monoclinic ordered Ge0.2Si0.8 [#5] / DFT-r2SCAN / calculated VBM–CBM gap: 0.76 eV [experimental value: Ge0.2Si0.8 (alloy, amorphous): optical gap = 1.62 eV (film, hydrogenated (a-Si1-xGex:H), glow discharge)]
Sc3GaAl2N6 [Cm], +2.25% shear strain between [100] and [001] / DFT-PBE / CBM effective mass: 1.11 m_0
tetragonal MnN [#119] / DFT-r2SCAN / electronic density of states near the Fermi level (within about 0.4 eV): 0.639 states/eV per atom / maximum site-projected spin moment: 2.658 μ_B [experimental value: MnN (θ, tetragonally distorted rocksalt, I4/mmm): ordered moment = 3.3 μB (for Mn, 298 K, neutron powder diffraction)]
ordered Cd0.5Zn0.5Cl2, 2D slab / DFT-PBE (remark: doubtful) / directional harmonic mean hole mass ⟨1/m_h*⟩⁻¹: 1.187 m_0
orthorhombic Ru3Ir [#25] / DFT-r2SCAN / D_calc: 14.98 g/cm3 / mean NN distance: 2.656 Å / unit-cell parameter a: 2.715 Å / cell length b: 4.294 Å / c-axis length: 4.710 Å / average nearest-neighbor distance at the 12-coordinate Ir site: 2.690 Å
NbW2MoS8 [P3m1], -3% biaxial strain in the (0001) plane, other dimensions held / PBE+D3(BJ) / mean NN distance: 2.399 Å / min. Mo–1NN distance: 2.386 Å / longest Mo bond length in the first coordination shell: 2.386 Å
cubic Na2VNbO6 [#225] / DFT-HSE06 / calculated minimum direct energy gap: 1.738 eV
TaMoN2 [P63/mmc], +0.75% biaxial strain in the (10-10) plane / DFT-PBE / cell volume per atom: 10.7 Å^3/atom
hexagonal ordered AlSe0.5S0.5 [#187] / PBE+D3 (remark: doubtful: it includes the strain energy of another functional's geometry) / formation enthalpy: -0.82 eV/atom
cubic Zr3VN4 [#221], biaxial ε_∥ = +0.5%, (001) plane / DFT-PBEsol / magnetic moment per atom: 0.00 Bohr magnetons per atom
Pt / DFT-PBE / bulk elastic modulus: 252 GPa [experimental value: bulk modulus = 277 GPa (298 K)]
monoclinic In3Li5O4 [#12] / SCAN (remark: doubtful: it includes the strain energy of another functional's geometry) / formation enthalpy: -1.33 eV/atom